Simulation summary

GaAl3P2Sb2 [Amm2], Pb substituting for Ga, 1 in 4 by PBEsol+D3 => computed HOMO-LUMO gap 0.000 eV
ordered VW<sub>0.5</sub>Mo<sub>0.5</sub>Te<sub>4</sub> [P3m1, #156], neutral missing vanadium atom (Va<sub>V</sub>) (site 1 of 2), 48-atom cell by hybrid DFT (HSE06) (remark: doubtful: the moment doesn't fit the electron count, so bands are partly filled on this k-mesh) => computed HOMO-LUMO gap 0.000 eV, net magnetic moment of the simulation cell (spin only) 5.5 μ_B, maximum local spin moment 1.412 μ_B
Pb<sub>4</sub>Sn<sub>3</sub>Se<sub>7</sub> [C2/m, #12] by BEEF-vdW => computed HOMO-LUMO gap 0.078 eV
Ag<sub>2</sub>HgSnS<sub>2</sub>Te<sub>2</sub> [C2, #5], Se incorporated on the S sublattice (Se<sub>S</sub>), 1 in 8 by TM => computed HOMO-LUMO gap 0.071 eV
rhombohedral ReIn13Se14 [R3] by rVV10 => computed HOMO-LUMO gap 0.000 eV
Ba<sub>2</sub>CuBiO<sub>6</sub> [I4/mmm, #139], Au incorporated on the Cu sublattice (Au<sub>Cu</sub>), 1 in 4 by MS-PBEl => computed HOMO-LUMO gap 0.095 eV
MnCrF<sub>5</sub> [C2/c, #15], Al incorporated on the Mn sublattice (Al<sub>Mn</sub>), 1 in 4 by hybrid DFT (HSE06) => computed HOMO-LUMO gap 1.644 eV, net magnetic moment of the simulation cell (spin only) 28 μ_B, maximum local spin moment 4.405 μ_B
ScAgH<sub>4</sub>Cr<sub>2</sub>O<sub>10</sub> [P-1, #2], Nb incorporated on the Cr sublattice (Nb<sub>Cr</sub>), 1 in 6 by DSH => computed HOMO-LUMO gap 2.951 eV, net magnetic moment of the simulation cell (spin only) 1 μ_B, maximum local spin moment 0.608 μ_B
rocksalt lead monoselenide, Te incorporated on the Pb sublattice (Te<sub>Pb</sub>), 1 in 16 by TM => computed HOMO-LUMO gap 0.000 eV
Cd<sub>3</sub>SnSe<sub>4</sub> [I-42m, #121], Li incorporated on the Sn sublattice (Li<sub>Sn</sub>), 1 in 4 by hybrid DFT (HSE06) => computed HOMO-LUMO gap 0.000 eV
ordered HgS<sub>0.25</sub>Se<sub>0.5</sub>Te<sub>0.25</sub> [I-42m, #121], neutral Se-on-S antisite defect (Se<sub>S</sub>), 32-atom cell by DFT (PBEsol) => computed HOMO-LUMO gap 0.000 eV
Sb<sub>2</sub>AsS<sub>2</sub> [C2/m, #12], Cd incorporated on the As sublattice (Cd<sub>As</sub>), 1 in 6 by HSE06+D3(BJ) => computed HOMO-LUMO gap 0.000 eV